Calculated properties

Ba₂PrAlSe₅ (space group Cmc2₁) / DFT-HSE06 (remark: 4f levels left out) / calculated bandgap 2.33 eV
chalcopyrite CdSnP₂ (001) / DFT-r2SCAN (remark: may be polar) / surface formation energy 0.80 J/m^2
HfTi₂C (space group C2/m), start: r²SCAN / G0W0 from r2SCAN / excited-electron lifetime at 2 eV from one-shot GW 3.1 fs / electron inelastic mean free path λ at 2 eV in the G0W0 approximation 0.7 nm / G0W0 hole lifetime at 2 eV 2.4 fs / inelastic scattering length of holes at 2 eV in the G0W0 approximation 0.6 nm / electron inelastic mean free path λ at 5 eV in the G0W0 approximation 0.2 nm
rhombohedral CdTiO₃ / DFT-r2SCAN / κL along a at 300 K (BTE, r2SCAN) 6.47 W/(m·K) / component of the lattice thermal conductivity tensor along b at 300 K (DFT-r2SCAN, BTE) 6.47 W/(m·K) / c-axis phonon thermal conductivity κph at T = 300 K (Boltzmann transport equation, r²SCAN meta-GGA) 5.57 W/(m·K) / cutoff MFP giving half of the total lattice thermal conductivity at 300 K by the BTE with the r2SCAN meta-GGA 57.1 nm / lattice contribution to the thermal conductivity at 300 K (directional average, single isotope per element, r2SCAN + BTE) 6.23 W/(m·K) / four-phonon scattering fraction for heat-carrying modes at 300 K from the Boltzmann transport equation with r2SCAN 7.7 %
Zn₃TeSe₂ (space group Cc) / AMSET without the carriers' screening of phonons (r2SCAN's bands fitted to HSE06's, with spin-orbit coupling) / μp at 900 K from AMSET 10 cm2/V·s / peak thermoelectric power factor (PF) for holes calculated with AMSET at 900 K 11.7 μW/(cm K²) / thermoelectric power from AMSET for 10¹⁹ holes/cm³ at 900 K 454 uV/K / p-type zT_max at 900 K for an assumed κ_lat 0.70 / second-best-axis μp at 900 K computed with AMSET 9 cm2/V·s / intrinsic hole–polar-phonon scattering rate at 900 K 209.2 per ps
Pd₂SbTe (space group P-6m2) / DFT-r2SCAN / rms electron velocity at the Fermi level 7.14 10⁵ m/s / ωp (E ∥ a) 5.63 eV / b-axis plasma energy ħω_p 5.63 eV / plasma frequency ωp along c 5.34 eV
YZr3N4 (space group Pm-3m) / DFT-r2SCAN / formation energy per atom -1.91 eV per atom
MgZr3C2 (space group P63/mmc) / anisotropic Eliashberg theory in r2SCAN / anisotropic Eliashberg Tc (r2SCAN, with any spin-orbit correction) 0.0 K
Mn₂InW₃Se₈ (space group Cm) / r2SCAN+U (remark: relaxed again into space group C2/m, with a volume 10% larger than its try's) / lowest optical phonon frequency 58 cm^-1
Sr₂Sn₃O₈ (space group C2/m) / Slack's formula on r2SCAN's elastic constants / κL (Slack, 300 K) 3.6 W/(m·K)
La₂SbO (space group P4/nmm) / DFT-r2SCAN / volume per atom 26.0 A^3/atom
NaCa₃MgFeSi₄O₁₄ (space group P1) / r2SCAN+U / volume per atom 12.8 A^3/atom
ZnGaPS (space group R3m) / AMSET without the carriers' screening of phonons (r2SCAN's bands fitted to HSE06's, with spin-orbit coupling) / μp at 600 K from AMSET 33 cm2/V·s / peak thermoelectric power factor (PF) for holes calculated with AMSET at 600 K 16.8 μW/(cm K²) / thermoelectric power from AMSET for 10¹⁹ holes/cm³ at 600 K 393 uV/K / p-type zT_max at 600 K for an assumed κ_lat 0.64 / second-best-axis μp at 600 K computed with AMSET 46 cm2/V·s / intrinsic hole–polar-phonon scattering rate at 600 K 90.6 per ps
Sc₂Zr₅O₁₃ (space group R3) / DFT-r2SCAN / volume per atom 11.4 A^3/atom
ScPb (space group I4₁/amd) / r2SCAN, with independent particles / 365 nm k value of the film 3.05 / n_film(365 nm) 2.05
Sc2MgO (space group P63/mmc) / r2SCAN+rVV10, with independent particles / 193 nm k value of the film 1.52 / n_film(193 nm) 0.75 / film thickness required to reach an optical density of 3 at 193 nm 76 nm
TiV₂O₄ (space group Fd-3m) / Slack's formula on r2SCAN+U's elastic constants / κL (Slack, 300 K) 5.6 W/(m·K)
Bi4As3Se (space group Pm) / r2SCAN+rVV10 / shear modulus G 17 GPa / elastic modulus (E) 45 GPa
NaHf₂ZrN₄ (space group R3m) / DFT-r2SCAN / magnetic moment 0.00 Bohr magnetons per atom
Ag₂HgSiTeSe₃ (space group Cm) / DFT-HSE06 / calculated bandgap 0.81 eV
Rb₂PdF₆ (space group P6₃mc) / DFT-HSE06 / calculated minimum direct band gap 4.67 eV
Ce₄N₃F (201) (space group Cmmm) / DFT-r2SCAN / work function Φ 2.46 eV
CsTlTe₅ (space group Cmcm) / r2SCAN+rVV10 / magnetic moment 0.00 Bohr magnetons per atom
Ag₆ZnSn (space group Amm2) / DFT-r2SCAN / phonon-limited resistivity at 300 K along the most conductive direction (r2SCAN) 7.48 μΩ cm
YCu₃Te₃ (0001) (space group R-3) / DFT-r2SCAN / valence band maximum below the vacuum level 4.92 eV
Ni₂N (space group P4/mmm) / phonons alone in r2SCAN, at 300 K / electron MFP at 300 K (r²SCAN, incl. SOC correction if any) 2.6 nm / phonon contribution to the electrical resistivity at 300 K at the r2SCAN level, with any spin-orbit coupling (SOC) correction included 33.89 μΩ cm
Sc₂ZnN (space group P6₃/mmc), wavelength: 633, thickness: 10 / DFT-PBEsol / reflectance difference between polarizations at 633 nm 1 points / red-green coordinate a* minus yellow-blue coordinate b* -5.4
KAuSn (space group C2/m) / DFT-r2SCAN / shear modulus G 13 GPa / elastic modulus (E) 33 GPa
CaNiGe2O6 (space group C2/c) / Boltzmann equation in r2SCAN+U / wave-like tunneling fraction of the lattice thermal conductivity at 300 K from the Boltzmann transport equation with r2SCAN+U 8.67 % / mean phonon Γ/ω (r2SCAN+U, 300 K) 1.8 %
CaCrO₃ (space group Pnma) / DFT-PBEsol / formation energy per atom -2.50 eV per atom
MnPt₁₂In₃ (space group Im-3m) / DFT-r2SCAN / volume per atom 15.9 A^3/atom
La₃BiSe₆ (space group Cmc2₁) / DD-r2SCANH with spin-orbit coupling / Eg^dir − Eg (DD-r2SCANH) 0.03 eV